Compound	Functional	Energy of the quartet relative to the doublet [kJ/mol]
gaseous Ru(OH)2F3	r²SCAN-D4//ωB97X-D3(BJ)	1.3